Simulation summary

Q: What does r2SCAN+rVV10 give for monoclinic NiMnS$_4$ (space group C2/m) (600 K)?
A: The median v$_g$ (heat carriers, lowest-κ direction) is 0.89 km/s and the median relaxation time of heat-carrying phonons along the lowest-κ direction is 17 ps.

Q: What does r2SCAN+rVV10 give for monoclinic La$_4$N$_2$Te$_2$S (space group C2/m) (600 K)?
A: The median phonon group velocity (heat-carrying modes, κ$_{max}$ direction) is 1.5 km/s and the median relaxation time of heat-carrying phonons along the highest-κ direction is 4.5 ps.

Task: estimate the r²SCAN result for Ga5P3Se2S (space group Pmm2) (at 600 K).
Answer: median phonon group velocity (heat-carrying modes, κ$_{max}$ direction) 1.9 km/s and median relaxation time of heat-carrying phonons along the highest-κ direction 27 ps

Task: estimate the r2SCAN+rVV10 result for monoclinic AuAsSe (space group Cm) (600 K).
Answer: median phonon group velocity (heat-carrying modes, κ$_{max}$ direction) 1.6 km/s and median relaxation time of heat-carrying phonons along the highest-κ direction 10 ps